Computed values

Hg₂ZnS₃ (space group Imm2, #44) was studied in GGA-PBE, where its cell volume per atom equals 24 A^3/atom.

TiVSi₄ (space group P2/c, #13) was studied in GGA-PBE, where its cell volume per atom equals 14 A^3/atom.